DFT results

Formula & Case & Functional & Remark & Impurity segregation energy, bulk Rh interstitial site as zero (negative = exothermic segregation) [eV] \\
\hline
Rh (fcc) sigma-3 (111)[1-10] symmetric tilt grain boundary containing B & substitutional at a Rh site 3.0 Å from the GB plane, one solute per 0.75 nm² & r²SCAN & this method missed its lab check; the solute relaxes over 1 Å off that site & 1.12 \\